Calculated properties

According to HSEsol, a Bi atom occupying an Al lattice site (next to 10 Al and 2 Mo) in MoAl₅ (R3̄c, rhombohedral) (dopant: Bi, 10%) has an electronic DOS in a window of about ±0.4 eV centered on the Fermi energy of 0.331 states/eV per atom.
According to BLYP, Cd₄OF₆ (P4₂/nmc, tetragonal) has a calculated largest gap near EF of 2.006 eV and a calculated ε(lowest unoccupied) − ε(highest occupied) of 2.006 eV.
According to TPSS, a two-dimensional crystal of GeSe (R3̄m, rhombohedral) (3L) has a hole effective mass (harmonic mean over directions) of 0.284 mₑ.
At the r2SCAN+rVV10 level, the (110) surface of Ca₃CuN₂O (P4/mmm, tetragonal) (4.9 Å thick film) shows a surface energy of 0.89 J m-2.
According to DFT-PBEsol, Fe₅Pt₃PdNi (P4mm, tetragonal) has a polycrystalline shear wave velocity of 2.860 km s⁻¹ and a θD^el of 405.2 K.
At the MS-PBEl level, TiTaC₂ (P3̄m1, trigonal) shows a calculated energy band gap of 0.00 eV.
According to DFT-PBEsol, Ca₂MnO₄ (Pbam, orthorhombic) has a me* of 1.23 mₑ.
At the r2SCAN+SOC level, La₂Rh₃CuGa₄ (P4̄m2, tetragonal) (remark: doubtful: it includes the strain energy of another functional's geometry) shows a heat of formation of -0.75 eV per atom.
At the PET-OMat-S (machine-learned potential) level, the (10-10) surface of Ir2B3 (P63/mmc) (10.7 Å film) shows a surface energy of 1.58 J m-2.
At the HSEsol level, a neutral Bi monovacancy in LaTl₂BiSe₄ (P2/m, monoclinic) (cell size N_atoms = 32) shows a calculated largest gap near EF of 0.907 eV.
At the DFT-r2SCAN level, a Pt atom occupying a Cu lattice site in Pd₃CuGa₂ (P4/mmm, tetragonal) (1 out of 4) shows an a-axis length of 3.165 Å, a c-axis length of 8.521 Å, an average distance from the dopant site to its 10 nearest neighbors of 2.723 Å and a volumetric strain based on volume per atom of 1.536 %.
At the r2SCAN+D4 level, the (100) surface of ordered Mg₀.₄Cd₀.₆Se₀.₄Te₀.₆ (I4̄m2, tetragonal) (4.5 Å thick film) shows an electron affinity of 3.60 eV.
According to DFT-r2SCAN, MgIn9Ga2 (P4/mmm) (remark: doubtful: the k-mesh, or the interpolation on it, may be too coarse) has an a-axis length of 4.511 Å and a c-axis length of 14.29 Å.
At the HISS level, the (112̄0) surface of Ta₄AuC₂As (P6̄m2, hexagonal) (8.1 Å thick film) shows a calculated energy band gap of 0.00 eV.
According to DFT-PBEsol, Ti₅NiGa₄ (P4/mmm, tetragonal) has an incompressibility of 136 GPa.
According to SOGGA, Pd₃In₂Sb (Cmcm, orthorhombic) (remark: doubtful: it includes the strain energy of another functional's geometry) has a heat of formation of -0.45 eV per atom.
At the SG4 level, ordered Ga₀.₂Al₀.₈As₀.₄Sb₀.₆ (Cm, monoclinic) shows a calculated largest gap near EF of 0.640 eV and a calculated ε(lowest unoccupied) − ε(highest occupied) of 0.640 eV.
According to DFT-PBEsol, the (112̄0) surface of Sc₄Pt₂AgZn (R3̄m, rhombohedral) (7.0 Å thick film) has a WF of 3.71 eV.
At the DFT-r2SCAN level, a neutral Si interstitial in HfCoSi (Pnma) (24-atom cell) shows a maximum host-atom displacement Δr_max of 1.311 Å.
According to DFT-PBEsol, Fe₆Co₂Pd₃Ni (P4mm, tetragonal) has an electronic DOS in a window of about ±0.4 eV centered on the Fermi energy of 0.847 states/eV per atom, a spin polarisation in the vicinity of the Fermi level of -56.70 %, a Voigt–Reuss–Hill shear modulus of 87.11 GPa, a polycrystalline Young's modulus (Hill) of 228.2 GPa, a C11 of 312.8 GPa and a C12 of 99.74 GPa.
At the DFT-r2SCAN level, a two-dimensional crystal of ordered W₀.₅Mo₀.₅STe (remark: doubtful) shows an ionization energy of 4.45 eV.
At the DFT-HSE06 level, O substituting for C (site 2 of 4) in Si3C2Sn (P3m1) (1 in 12) (remark: doubtful: it includes the strain energy of another functional's geometry) shows an energy of substitution of -2.86 eV.
According to DFT-PBEsol, Rb₃Te₂Se (P3, trigonal) has a mean atomic volume of 42.5 Å³ per atom.
According to DFT-r2SCAN, ordered BaMg₂In₁.₅Ga₀.₅ (P4̄m2, tetragonal) has an electronic DOS in a window of about ±0.4 eV centered on the Fermi energy of 0.589 states/eV per atom.